{"formula": "bare Ru(0001) versus methylated amorphous SiO2 (a model of SiOCH), with 2.8 Si-CH3 and 1.4 OH per nm²", "case": "initial uptake of bis(cyclopentadienyl)ruthenium after the inhibitor trimethoxy(propyl)silane (100 Pa; a layer with a one-molecule gap in each cell wherever it stays), precursor at 10 Pa", "xc": "transition-state theory on optB88-vdW//r²SCAN+rVV10 (no better than guessing on published processes)", "remark": "r2SCAN+rVV10 missed its lab check on sticking probabilities; first steps on ideal surfaces, not a film's selectivity; one patch of a glass that a learned potential made; the slab may have a lower form; this approach missed its lab check on selectivity; uptake on Ru(0001) is rough; uptake on SiOCH may be too low", "log10 of the uptake rate on Ru(0001) over that on SiOCH (250 °C)": 13.3, "log10 of the uptake rate on Ru(0001) over that on SiOCH (350 °C)": 10.6}